Crystal; Space group; Theory; Result
Ti3Nb2Ir; Cmmm; r2SCAN; electronic DOS at the Fermi energy 1.03 per eV per atom
CaPb₂As₂O₆; C2/m, monoclinic; r2SCAN; "average Bader volume per Ca atom 11.9 Å3; average Bader volume per Pb atom 22.3 Å3; average Bader volume per As atom 15.9 Å3; average Bader volume per O atom 15.1 Å3"